Computed values

## α-aluminum(III) oxide, Ca_{Al}–Zr_{Al} center, charge +2, spin 1, about C1 symmetry, nucleus: Al with 6 O at 1.80 to 2.19 Å, 2.19 Å from the atom with the most spin
r²SCAN on HSE06 geometries results
remark: the isotropic part lacks core polarization
a_iso(²⁷Al): -8.82 MHz
²⁷Al dipolar hyperfine coupling b (A∥ = a_iso + 2b): 0.19 MHz

## ferroelectric orthorhombic hafnium(IV) oxide, Al_{Hf}–Al_{Hf} center, charge -1, spin 1/2, about C1 symmetry, nucleus: Al with 6 O at 1.86 to 2.03 Å, part of the defect, 1.86 Å from the atom with the most spin
r²SCAN on HSE06 geometries results
remark: this charge is never the stable one; the electron may be partly the host's own; the isotropic part lacks core polarization
a_iso(²⁷Al): -28.4 MHz
²⁷Al dipolar hyperfine coupling b (A∥ = a_iso + 2b): 1.12 MHz

## aluminium nitride, Zn_{Al}–V_{N} center, charge -1, spin 1/2, about Cs symmetry, nucleus: Al with 4 N at 1.87 to 1.89 Å, 3.05 Å from the atom with the most spin
DD-PBE0 on HSE06 geometries results
remark: the isotropic part lacks core polarization
a_iso(²⁷Al): 16.3 MHz
²⁷Al dipolar hyperfine coupling b (A∥ = a_iso + 2b): 1.33 MHz

## HfZrO4 (Pc), Al on Zr's site next to Ti on Hf's site, polar orthorhombic phase, Hf and Zr in alternate (001) planes, charge 0, spin 1/2, about C1 symmetry, nucleus: Al with 6 O at 1.92 to 1.98 Å, part of the defect, 1.97 Å from the atom with the most spin
hybrid DFT (HSE06) results
remark: a lower, rearranged state exists; the isotropic part lacks core polarization
a_iso(²⁷Al): -23.1 MHz
²⁷Al dipolar hyperfine coupling b (A∥ = a_iso + 2b): 0.97 MHz